DFT results

At the r2SCAN+U fit to orders level, brownmillerite (tetracalcium aluminoferrite) (transition: Néel) shows a Néel temperature in the mean-field approximation from a fit to the energies of magnetic configurations of 805 K, a θ_CW (fit to energies of magnetic configurations) of -932 K, a spin-wave bandwidth (total-energy mapping method) of 83 meV and a spin-wave velocity (total-energy mapping) of 33.8 km/s.
At the r2SCAN+U fit to orders level, CoCaSi2O6 (space group C2/c, monoclinic) (transition: Néel) shows a Néel temperature in the mean-field approximation from a fit to the energies of magnetic configurations of 28 K, a θ_CW (fit to energies of magnetic configurations) of 13 K, a spin-wave bandwidth (total-energy mapping method) of 8 meV and a spin-wave velocity (total-energy mapping) of 0.90 km/s.
According to r2SCAN fit to orders, MgVO3 (space group Cmcm) (transition: Néel) has a Néel temperature in the mean-field approximation from a fit to the energies of magnetic configurations of 45 K, a θ_CW (fit to energies of magnetic configurations) of 41 K, a spin-wave bandwidth (total-energy mapping method) of 46 meV and a spin-wave velocity (total-energy mapping) of 1.9 km/s.